First-principles data

r²SCAN ΔSCF predicts that a metal with a share of the trapped electrons at an O vacancy holding one H (charge -1; with two electrons trapped on metals) in amorphous In-Ga-Zn oxide (In:Ga:Zn = 2:1:3) (remark: not checked against measurements; a learned potential made the glass; most sites may ionize in a larger cell; some sites aren't minima in HSE06; some sites include a lasting rearrangement of the glass; most sites are probably less stable than at charge +1) has a 1σ width of the In 3d core-level shift (CLS) distribution for the 27 sites where that species is In of 0.27 eV and a 1σ width of the Zn 2p core-level shift (CLS) distribution for the 10 sites where that species is Zn of 0.31 eV.